DFT-PBEsol gives Sr2SiO4 [Fddd] a formation energy of -3.1 eV per atom. Experimentally, Sr2SiO4 (phase not stated) has a formation enthalpy of -2304.5 kJ/mol (298 K).
DFT-HSE06 gives a (010) film of ScPdAu4 (about 9 Å thick (on the ordered crystal's own axes), with Ag for the outermost Au) a calculated band gap of 0.0 eV.
r2SCAN+rVV10 predicts that a (100)-oriented ScGaAl surface [#62] (thickness t = 9.9 Å) has a density of states within about 0.2 eV of the Fermi level of 0.693 states/eV per atom.
SG4 gives Co3Si4 [#12] a density of states within about 0.4 eV of the Fermi level of 0.753 states/eV per atom.
MACE-MPA-0 (machine-learned potential) gives Ba3SrSb4O14 [#38] a bulk modulus of 102 GPa.
PET-OMat-S (machine-learned potential) predicts that Ti4NiGaN2 [#187] has a volume of 13 Å³ per atom.
DFT-HSE06 gives a (11-20)-oriented NiSiP2 surface [#156] (thickness t = 6.9 Å) a work function of 5.5 eV.
DFT-HSE06 predicts that a (001)-oriented CsPO2H2 surface [#62] (thickness t = 11.9 Å) has a calculated band gap of 5.9 eV.
HSE06+D3 gives Pb incorporated on the Si sublattice in orthorhombic SiS2 (Pb doping level: 6.25%) a calculated widest gap near the Fermi level of 2.613 eV and a calculated gap between filled and empty levels of 2.613 eV.
r2SCAN+SOC predicts that CuGeAsTe [R3m] has a density of states within about 0.4 eV of the Fermi level of 0.266 states/eV per atom.
DFT-HSE06 predicts that Ga6PAs5 [#5] has a volume of 22 Å³ per atom.
r2SCAN+D3(BJ) gives NbSe2H [#160] an elastic constant C44 of 13.88 GPa and a Poisson's ratio (Hill average) of 0.236.